DFT results

With HSE06, on the structure from r2SCAN+U, of the electrons alone, at long wavelengths, we obtain for GdFeO3 [P63cm, no. 185] an optical anisotropy Δn of 0.080 and a refractive index of 2.142.
Calculations on ordered BaIn2As0.25P1.75 [P3m1, no. 156] with G0W0 with spin-orbit coupling yield a calculated band gap of 0.73 eV.